First-principles data

Calculations on LiTiTe2 (P-3m1) with r2SCAN meta-GGA yield a colour CIELAB (L*) of 65, a colour CIELAB (a*) of -2, a colour CIELAB (b*) of 3 and a colour CIELAB (C*) of 3. Calculations on Mg2Pd5Si2Zn (P4/mbm) with r2SCAN meta-GGA yield a colour CIELAB (L*) of 77, a colour CIELAB (a*) of 4, a colour CIELAB (b*) of 7 and a colour CIELAB (C*) of 8. With r2SCAN meta-GGA, we obtain for Hf2IrNb (P4/mmm) a colour CIELAB (L*) of 79, a colour CIELAB (a*) of 3, a colour CIELAB (b*) of 9 and a colour CIELAB (C*) of 9. Calculations on Co7Fe (Immm) with r2SCAN meta-GGA yield a colour CIELAB (L*) of 75, a colour CIELAB (a*) of -2, a colour CIELAB (b*) of -6 and a colour CIELAB (C*) of 6. With r2SCAN meta-GGA, we obtain for Ni4SnZr (F-43m) a colour CIELAB (L*) of 81, a colour CIELAB (a*) of -1, a colour CIELAB (b*) of -1 and a colour CIELAB (C*) of 2. Calculations on Fe3Ge (I4/mmm) with r2SCAN meta-GGA yield a colour CIELAB (L*) of 76, a colour CIELAB (a*) of 4, a colour CIELAB (b*) of 1 and a colour CIELAB (C*) of 4. With r2SCAN meta-GGA, we obtain for Ca2Cu3Mg2 (C2/m) a colour CIELAB (L*) of 88, a colour CIELAB (a*) of -1, a colour CIELAB (b*) of 12 and a colour CIELAB (C*) of 12. With r2SCAN meta-GGA, we obtain for BaMg2Sr (P4/mmm) a colour CIELAB (L*) of 79, a colour CIELAB (a*) of -5, a colour CIELAB (b*) of 0.00 and a colour CIELAB (C*) of 5. With r2SCAN meta-GGA, we obtain for NiPt4V (Cmmm) a colour CIELAB (L*) of 88, a colour CIELAB (a*) of 0.00, a colour CIELAB (b*) of 0.00 and a colour CIELAB (C*) of 0.00. Calculations on PdPt2Sr2 (Immm) with r2SCAN meta-GGA yield a colour CIELAB (L*) of 70, a colour CIELAB (a*) of 2, a colour CIELAB (b*) of -4 and a colour CIELAB (C*) of 4. With r2SCAN+U, we obtain for InO9W3 (P6mm) a colour CIELAB (L*) of 47, a colour CIELAB (a*) of -8, a colour CIELAB (b*) of -11 and a colour CIELAB (C*) of 14. With r2SCAN+rVV10, we obtain for Br3CsHg (Pm-3m) a colour CIELAB (L*) of 46, a colour CIELAB (a*) of 0.00, a colour CIELAB (b*) of -3 and a colour CIELAB (C*) of 3.